First-principles data

K2NiB2S5 [No. 13] | r²SCAN | average volume per atom 25.4 A^3/atom
thallium platinum bromide Tl2PtBr4 [No. 139] | rev-vdW-DF2 | average volume per atom 34.0 A^3/atom